{"formula": "ordered Ti0.5Zr0.5O2", "sg": "C2/m, no. 12", "case": "uniaxial strain ε = -3% along [001]", "xc": "r²SCAN", "onset of strong absorption (10 per μm) [eV]": 3.826, "reflectance at 589 nm [%]": 15.51, "refractive index at 589 nm": 2.299, "extinction coefficient at 589 nm": 0.000, "refractive index at 193 nm": 2.264, "extinction coefficient at 193 nm": 1.150, "experimental value": "Ti0.5Zr0.5O2 (Pbcn): refractive index = 2.2 (film, at 500 nm)"}
{"formula": "CuPN2", "sg": "I-42d", "case": "+2.4% biaxial strain in the (001) plane", "xc": "MS0", "onset of strong absorption (10 per μm) [eV]": 3.379, "reflectance at 589 nm [%]": 19.44, "refractive index at 589 nm": 2.577, "extinction coefficient at 589 nm": 0.000, "refractive index at 193 nm": 2.176, "extinction coefficient at 193 nm": 0.835}
{"formula": "La1 Mo1 N3", "sg": "Ama2, no. 40", "case": "lattice parameters set to YMoN3 values", "xc": "HSE06", "onset of strong absorption (10 per μm) [eV]": 2.974, "reflectance at 589 nm [%]": 25.76, "refractive index at 589 nm": 3.062, "extinction coefficient at 589 nm": 0.002, "refractive index at 193 nm": 2.402, "extinction coefficient at 193 nm": 1.656}
{"formula": "N1 O2 Sr1 Ta1", "sg": "Pmc21, no. 26", "case": "uniaxial strain ε = +2% along [010]", "xc": "HSE06", "onset of strong absorption (10 per μm) [eV]": 4.003, "reflectance at 589 nm [%]": 16.65, "refractive index at 589 nm": 2.378, "extinction coefficient at 589 nm": 0.000, "refractive index at 193 nm": 2.239}
{"formula": "Cs3 F1 H2", "sg": "P-3m1, no. 164", "xc": "GW (G₀W₀@PBEsol)", "onset of strong absorption (10 per μm) [eV]": 5.186, "reflectance at 589 nm [%]": 5.282, "refractive index at 589 nm": 1.597, "extinction coefficient at 589 nm": 0.000, "refractive index at 193 nm": 1.733, "extinction coefficient at 193 nm": 0.286}
{"formula": "Br4 Cd1 Na2", "sg": "Cmmm, no. 65", "xc": "rSCAN", "onset of strong absorption (10 per μm) [eV]": 4.658, "reflectance at 589 nm [%]": 9.063, "refractive index at 589 nm": 1.861, "extinction coefficient at 589 nm": 0.000, "refractive index at 193 nm": 2.350, "extinction coefficient at 193 nm": 0.495}
{"formula": "molybdenum disulfide (MoS2)", "sg": "P-6m2, no. 187", "case": "at 2 GPa", "xc": "r²SCAN+rVV10", "onset of strong absorption (10 per μm) [eV]": 2.015, "reflectance at 589 nm [%]": 41.01, "refractive index at 589 nm": 4.486, "extinction coefficient at 589 nm": 0.569, "refractive index at 193 nm": 1.660, "extinction coefficient at 193 nm": 2.585, "experimental value": "MoS2 (molybdenite, P63/mmc) at ambient pressure: refractive index = 4.7 (at 589.3 nm)"}
{"formula": "Ge1 S3 Sr2", "sg": "C2/c, no. 15", "xc": "HSE03", "onset of strong absorption (10 per μm) [eV]": 3.229, "reflectance at 589 nm [%]": 20.74, "refractive index at 589 nm": 2.673, "extinction coefficient at 589 nm": 0.000, "refractive index at 193 nm": 1.400, "extinction coefficient at 193 nm": 1.340}
{"formula": "As1 O8 Sc2 V1", "sg": "Amm2, no. 38", "xc": "evGW0@r²SCAN", "onset of strong absorption (10 per μm) [eV]": 6.826, "reflectance at 589 nm [%]": 8.721, "refractive index at 589 nm": 1.838, "extinction coefficient at 589 nm": 0.000, "refractive index at 193 nm": 2.310, "extinction coefficient at 193 nm": 0.012}
{"formula": "antimony trisulfide (Sb2S3)", "sg": "R-3c, no. 167", "case": "at 1.5 GPa", "xc": "GGA-PBEsol", "remark": "doubtful: it relaxed to a cell whose proportions differ from the given one's by over 8%", "onset of strong absorption (10 per μm) [eV]": 1.223, "reflectance at 589 nm [%]": 51.88, "refractive index at 589 nm": 4.502, "extinction coefficient at 589 nm": 2.675, "refractive index at 193 nm": 1.268, "extinction coefficient at 193 nm": 1.810, "experimental value": "Sb2S3 (amorphous) at ambient pressure: refractive index = 3.148 (at 633 nm, ellipsometry)"}
{"formula": "Hg2 Pb1 Se6 Zn3", "sg": "Pmm2, no. 25", "case": "lattice parameters set to CdHg2Zn3Se6 values", "xc": "HSE06", "onset of strong absorption (10 per μm) [eV]": 2.473, "reflectance at 589 nm [%]": 25.25, "refractive index at 589 nm": 3.001, "extinction coefficient at 589 nm": 0.225, "refractive index at 193 nm": 2.322, "extinction coefficient at 193 nm": 1.666}
{"formula": "trirutile zinc tantalate", "case": "ε_biax = +1.5% in the (100) plane, all other strains zero", "xc": "HSE06", "onset of strong absorption (10 per μm) [eV]": 4.809, "reflectance at 589 nm [%]": 14.40, "refractive index at 589 nm": 2.223, "extinction coefficient at 589 nm": 0.000, "refractive index at 193 nm": 2.615, "extinction coefficient at 193 nm": 1.437}
{"formula": "ordered PbSe0.5S1.5", "sg": "Pmc21, no. 26", "xc": "HSE06", "onset of strong absorption (10 per μm) [eV]": 1.726, "reflectance at 589 nm [%]": 35.49, "refractive index at 589 nm": 3.770, "extinction coefficient at 589 nm": 0.789, "refractive index at 193 nm": 1.456, "extinction coefficient at 193 nm": 2.118}
{"formula": "silver aluminum selenide (AgAlSe2)", "sg": "P-4m2, no. 115", "xc": "GGA-PBEsol", "onset of strong absorption (10 per μm) [eV]": 2.636, "reflectance at 589 nm [%]": 25.51, "refractive index at 589 nm": 2.989, "extinction coefficient at 589 nm": 0.371, "refractive index at 193 nm": 2.164, "extinction coefficient at 193 nm": 2.106, "experimental value": "AgAlSe2 (chalcopyrite, I-42d): refractive index = 2.47"}
{"formula": "F5 H1 Hf1 K2", "sg": "Amm2, no. 38", "case": "at 8 GPa", "xc": "r²SCAN", "onset of strong absorption (10 per μm) [eV]": 6.156, "reflectance at 589 nm [%]": 5.945, "refractive index at 589 nm": 1.645, "extinction coefficient at 589 nm": 0.000, "refractive index at 193 nm": 2.112, "extinction coefficient at 193 nm": 0.467}
{"formula": "Lu2NbVO8", "sg": "C2", "case": "at 1.5 GPa", "xc": "GGA-PBEsol", "onset of strong absorption (10 per μm) [eV]": 3.119, "reflectance at 589 nm [%]": 19.98, "refractive index at 589 nm": 2.617, "extinction coefficient at 589 nm": 0.000, "refractive index at 193 nm": 2.282, "extinction coefficient at 193 nm": 1.169}